Simulation summary

- rutile GeO2, Ru dopant on a Ge site, each chemical potential set to the energy per atom of the pure element: rev-vdW-DF2 with HSE06 band edges (remark: not checked against measurements) formation energy with Fermi level in mid gap 2.48 eV, most stable charge with Fermi level in mid gap 0.00 e
- amorphous Ti42Si8N50 with one added P atom, relaxed from the largest voids, site-averaged: r²SCAN (remark: not checked against measurements; a learned potential made the glass; the glass settled further at some sites) solution energy (against bulk P) -0.35 eV
- Al-site-doped AlN (P63mc, [Ga]/([Ga]+[Al]) = 2.78%, N_Ga = 1.3×10²¹ cm⁻³), periodic charge-neutral doping, pristine r2SCAN lattice constants, SOC not included: HSE06 on r2SCAN geometries (remark: this method missed its lab check) calculated change in the band gap on doping (between the host-like band edges) -0.064 eV
- ZnO (wurtzite), Al content 8.33% of cation sites, compensating cation vacancies 4.17% of cation sites, stress-free, one Zn42Al4O48 SQS, homogeneous ferroelectric reversal along the path through the layered-hexagonal nonpolar reference: r2SCAN+rVV10 (remark: this method missed its lab check; real films switch at far lower fields) intrinsic coercive field from the path's steepest slope (forward) 16.3 MV/cm, intrinsic coercive field from the path's steepest slope (backward) 15.4 MV/cm
- chlorine-passivated Si0.5Ge0.5(100)-2×1 surface with a single Cl bonded to every dimer atom, etch step (*Si)GeCl3 → *SiCl + GeCl2(g) (GeCl2 leaving; once the site has reacted with 2 Cl2), at the Ge that starts bonded to Cl at 2.18, Cl at 2.18, Cl at 2.20, Cl at 2.77 and Si at 2.53 Å, whose 2.18 Å bond breaks, whose 2.53 Å bond breaks, 1.22 nm² cell: r2SCAN+rVV10 (remark: includes the strain of a crowded layer; may include the relief of strain in an etched pit; one random arrangement of the alloy; other bonds change too) length of the new Si-Cl bond in the product 2.06 Å
- H3PO4-mediated Ge–Si bond hydrolysis in Ge(SiH3)2(OH)–SiH3 (SiGe cluster model) in water, reactants plus 3 explicit H2O, etchant conc. 1 M, direct non-adduct route: r2SCAN-D4/SMD//B3LYP-D4 (remark: this method missed its lab check; the change with temperature is unreliable; ωB97M-V's barriers for Ge and SiGe are far above those from measured etch rates) log10 of the Eyring rate per bond in s⁻¹ (80 °C, 1 mol/L of etchant) -12.4, log10 of the Eyring rate per bond in s⁻¹ (160 °C, 1 mol/L of etchant) -9.6
- MgZnO2 (space group Pmc21), Ba on Mg's site, an ordered alloy: r2SCAN with HSE06 band edges + a polaron self-interaction correction zero phonon line (electron capture at charge +1) 3.30 eV, relaxation energy (electron capture at charge +1) 0.59 eV, mean phonon energy (electron capture at charge +1) 54 meV, lower bound on the Huang Rhys factor (electron capture at charge +1) 10.9, classical barrier to nonradiative capture (electron capture at charge +1) 3.10 eV, emission width at 300 K (electron capture at charge +1) 0.48 eV
- a-Si3N4 surface (4.3 NH2 nm⁻², 4.3 NH nm⁻²), band of the antisymmetric N-H stretch of NH2 bonded to Si (the lower in wavenumber of 2 such; one mode per cell) at the reacting site before the step N-H* + HfCl4 → N-HfCl3* + HCl, 1.2 nm² supercell: GGA-PBEsol (remark: one small patch, and a learned potential made the glass) mean length of the stretching bonds 1.025 Å
- cubic BAs (space group F-43m), Si on B's site next to Si on B's site, in its lowest form at each charge: HSE06 (remark: the pair may not be bound; not checked against measurements) transition level above the valence band top at a hydrostatic volume change of -1.5% (+2/+1) 1.411 eV, transition level above the valence band top at a hydrostatic volume change of +1.5% (+2/+1) 1.449 eV, transition level above the valence band top at -2% biaxial strain in the (001) plane in the most favourable orientation (+2/+1) 1.192 eV, transition level above the valence band top at +2% biaxial strain in the (001) plane in the most favourable orientation (+2/+1) 1.165 eV, transition level above the valence band top at -1% strain under uniaxial stress along [110] in the most favourable orientation (+2/+1) 1.308 eV, transition level above the valence band top at +1% strain under uniaxial stress along [110] in the most favourable orientation (+2/+1) 1.369 eV
- ceria (CeO2), Pt dopant on a Ce site: r²SCAN (remark: the spin is unsure) local moment on the Pt atom (charge +3, in its PAW sphere) 0.36 μB
- amorphous In2O3, O atom (bonded to 4 In; 2.80 Å from the defect) at an O vacancy (charge +2; the missing O was bonded to 3 In; nearest metals In at 2.0 Å, In at 2.1 Å, In at 2.2 Å, In at 3.4 Å and In at 3.6 Å): r²SCAN (remark: such values missed their lab check; a learned potential made the glass) quadrupole coupling C_Q of ¹⁷O 1.03 MHz, field-gradient asymmetry η 0.59
- SiC (space group P63mc), Mg on Si's site at the Si core of the Frank partial of vacancy type, 4H polytype, Burgers vector 1/4[0001], line along ⟨11-20⟩, fault plane (0001), lowest core structure found, one defect per 12.3 Å of line: dielectric-dependent r2SCAN hybrid on r2SCAN geometries (remark: the same calculation in r2SCAN missed its lab check in Si; the clean core has a lower form, which was corrected for; the core shifts or is rebuilt, so it depends on the defects' spacing) binding energy to the dislocation (positive if they attract, Fermi level at mid-gap, charge 0 at the core and -2 in the bulk) 2.83 eV
- amorphous multicomponent oxide with In, Ga and Zn cations in a mole ratio of 3:1:2, O atom (bonded to 3 In and 1 Ga; 3.10 Å from the defect) at an O vacancy (charge 0; the missing O was bonded to 1 In and 2 Zn; nearest metals Zn at 1.7 Å, Zn at 1.8 Å, In at 1.8 Å, In at 3.2 Å and Ga at 3.5 Å): r²SCAN (remark: such values missed their lab check; a learned potential made the glass) quadrupole coupling C_Q of ¹⁷O 2.84 MHz, field-gradient asymmetry η 0.40
- the aqueous cleavage of the Si-H bond of Si-H at a corner of a ten-atom cage cut from silicon and capped with H, as on a (111) face (a cluster model of silicon) by water (helped by H3PO4), 3 further explicit waters, etchant at 1 mol/L, associative path: ωB97M-V/SMD//B3LYP-D4 (remark: this method missed its lab check) Gibbs energy barrier at 25 °C (largest rise from the reactants or any minimum reached first) 161.7 kJ/mol, log10 of the Eyring rate per bond in s⁻¹ (25 °C, 1 mol/L of etchant) -15.5, log10 of the second-order Eyring rate constant per bond in L mol⁻¹ s⁻¹ (25 °C, dilute limit) -15.5
- reactant complex of the gas-phase abstraction Ir(Me-amd)(CO)2 + O → Ir(CH3NC(CH2)NCH3)(CO)2 + OH, triplet; Me-amd: N,N'-dimethylacetamidinate: PBE0-D3(BJ)//ωB97X-D3(BJ) (remark: not checked against measurements) enthalpy at 298 K relative to the separated reactants -113.6 kJ/mol
- amorphous multicomponent oxide with In, Ga and Zn cations in a mole ratio of 2:1:3, Zn atom (bonded to 5 O; to 4 O without the defect; 2.38 Å from the defect) at interstitial H (charge +1; as a hydroxyl; nearest metals Zn at 2.4 Å, Ga at 2.4 Å, In at 2.4 Å, Zn at 2.6 Å and In at 2.7 Å): r²SCAN (remark: not checked against measurements; a learned potential made the glass; includes a lasting rearrangement of the glass; without the cell's charged background, about 0.2 eV higher per unit of positive charge; with the core hole its sign may differ) initial-state Zn 1s binding-energy shift (relative to its element's mean in the defect-free film) 0.42 eV, initial-state Zn 1s binding-energy shift (relative to the same atom without the defect) 0.16 eV